1. Ni(001) on SnO2(110) (rutile structure): r2SCAN+rVV10 (remark: this method failed a lab check: a work of adhesion's change between two substrates) work of separation 2.04 J/m², work of adhesion (at most twice the metal's surface energy) 2.04 J/m², contact angle 108 degrees
2. P6$_{3}$/mmc Zr$_{2}$InN(0001)/Fd-3m ZnGa$_{2}$O$_{4}$(111): r2SCAN+rVV10 (remark: this method failed a lab check: work of separation) work of separation 3.28 J/m²
3. P6$_{3}$mc BeO(0001)B/Cmc2$_{1}$ Si$_{2}$N$_{2}$O(110), lattice match 3: r2SCAN+rVV10 work of separation 2.24 J/m², shortest distance across 1.57 Å, interface dipole -2.75 eV
4. P-3m1 MgI$_{2}$(0001)/P4/n SrBr$_{2}$(110): r2SCAN+rVV10 work of separation 0.158 J/m², shortest distance across 3.65 Å, interface dipole -0.368 eV